DFT results

Ru (No. 194), freestanding 1.17-nm-thick (10-10)-oriented thin film, 10-atomic-layer slab, Ru-terminated on both sides with an unrelaxed first interlayer spacing of 0.78 Å / RPBE on rescaled r2SCAN geometries (remark: functionals differ widely on its moments) / maximum magnetic moment per atomic site: 0.28 Bohr magnetons / algebraically smallest magnetic moment on any atom (largest moment defined as positive): 0.01 Bohr magnetons / Σμ_i over all atoms in the 10-atom cell: 0.72 Bohr magnetons
Co (No. 194), (0001) cleavage through a layer of substitutional As on Co sites, As coverage 4.78 atoms nm⁻² or 1 per 4 primitive 1×1 cells, no net cell charge, cleavage through a 1.98 Å interlayer gap / PBEsol / maximum atomic moment m_max at a rigid cleavage opening of 0.25 Å: 1.70 Bohr magnetons / maximum atomic moment m_max at a rigid cleavage opening of 0.45 Å: 1.72 Bohr magnetons / maximum atomic moment m_max at a rigid cleavage opening of 0.51 Å: 1.73 Bohr magnetons / maximum atomic moment m_max at a rigid cleavage opening of 0.65 Å: 1.74 Bohr magnetons / maximum atomic moment m_max at a rigid cleavage opening of 0.9 Å: 1.75 Bohr magnetons / maximum atomic moment m_max at a rigid cleavage opening of 1.4 Å: 1.76 Bohr magnetons
SiTi (No. 62), unsupported nanowire of diameter 0.55 nm with its axis along [001], made, wire stoichiometry Ti4Si4, 8 atoms in the 1D unit cell / PBEsol on rescaled r2SCAN geometries (remark: a lower magnetic state may have been missed; the density wasn't fully converged) / maximum magnetic moment per atomic site: 0.42 Bohr magnetons / algebraically smallest magnetic moment on any atom (largest moment defined as positive): -0.01 Bohr magnetons / Σμ_i over all atoms in the 8-atom cell: 0.63 Bohr magnetons
Rh (No. 225), freestanding 1.1-nm-thick (111)-oriented thin film, 5 atomic layers thick, top surface covered by an ordered nitrogen overlayer at 8 atoms nm⁻² / RPBE on rescaled r2SCAN geometries (remark: functionals differ widely on its moments) / maximum magnetic moment per atomic site: 0.00 Bohr magnetons
Nb (No. 229), unsupported nanowire of diameter 0.57 nm with its axis along [111], made, 4 atoms/cell / r2SCAN (remark: magnetic here, unlike the bulk, perhaps spuriously) / maximum magnetic moment per atomic site: 0.24 Bohr magnetons / algebraically smallest magnetic moment on any atom (largest moment defined as positive): 0.23 Bohr magnetons / Σμ_i over all atoms in the 4-atom cell: 0.94 Bohr magnetons
Os (No. 194), unsupported nanowire of diameter 1 nm with its axis along [0001], made, 24 atoms/cell / r2SCAN (remark: magnetic here, unlike the bulk, perhaps spuriously; functionals differ widely on its moments) / maximum magnetic moment per atomic site: 0.72 Bohr magnetons / algebraically smallest magnetic moment on any atom (largest moment defined as positive): -0.10 Bohr magnetons / Σμ_i over all atoms in the 24-atom cell: 3.42 Bohr magnetons
RuAl (Pm-3m), free-standing 0.82 nm diameter [100] nanowire, 12 atoms per repeat, as Al6Ru6 / PBEsol on rescaled r2SCAN geometries (remark: functionals differ widely on its moments) / maximum magnetic moment per atomic site: 0.16 Bohr magnetons / algebraically smallest magnetic moment on any atom (largest moment defined as positive): -0.05 Bohr magnetons / Σμ_i over all atoms in the 12-atom cell: 0.39 Bohr magnetons
Si (No. 227), (111) cleavage through a layer of substitutional N on Si sites, N coverage 1.95 atoms nm⁻² or 1 per 4 primitive 1×1 cells, no net cell charge, cleavage through a 2.36 Å interlayer gap / r2SCAN / maximum atomic moment m_max at a rigid cleavage opening of 0.25 Å: 0.15 Bohr magnetons / maximum atomic moment m_max at a rigid cleavage opening of 0.45 Å: 0.11 Bohr magnetons / maximum atomic moment m_max at a rigid cleavage opening of 0.49 Å: 0.10 Bohr magnetons / maximum atomic moment m_max at a rigid cleavage opening of 0.9 Å: 0.14 Bohr magnetons / maximum atomic moment m_max at a rigid cleavage opening of 1.4 Å: 0.24 Bohr magnetons / maximum atomic moment m_max at a rigid cleavage opening of 2.2 Å: 0.26 Bohr magnetons
Ta (No. 229), unsupported nanowire of diameter 1.73 nm with its axis along [111], made, 37 atoms/cell / RPBE on rescaled r2SCAN geometries (remark: functionals differ widely on its moments; its moments gain little, and may vanish with more k-points) / maximum magnetic moment per atomic site: 0.00 Bohr magnetons
NTa (No. 187), unsupported nanowire of diameter 1.23 nm with its axis along [10-10], made, wire stoichiometry Ta28N28, 56 atoms in the 1D unit cell / RPBE on rescaled r2SCAN geometries / maximum magnetic moment per atomic site: 0.23 Bohr magnetons / algebraically smallest magnetic moment on any atom (largest moment defined as positive): -0.07 Bohr magnetons / Σμ_i over all atoms in the 56-atom cell: 1.90 Bohr magnetons
AlCo (No. 221), unsupported nanowire of diameter 0.96 nm with its axis along [100], made, wire stoichiometry Al9Co9, 18 atoms in the 1D unit cell / PBEsol / maximum magnetic moment per atomic site: 1.29 Bohr magnetons / algebraically smallest magnetic moment on any atom (largest moment defined as positive): -0.06 Bohr magnetons / Σμ_i over all atoms in the 18-atom cell: 2.78 Bohr magnetons
TiN (Fm-3m), free-standing 0.98 nm diameter [110] nanowire, 24 atoms per repeat, as Ti12N12 / r2SCAN (remark: a lower magnetic state may have been missed; magnetic here, unlike the bulk, perhaps spuriously) / maximum magnetic moment per atomic site: 0.78 Bohr magnetons / algebraically smallest magnetic moment on any atom (largest moment defined as positive): -0.78 Bohr magnetons / Σμ_i over all atoms in the 24-atom cell: 0.02 Bohr magnetons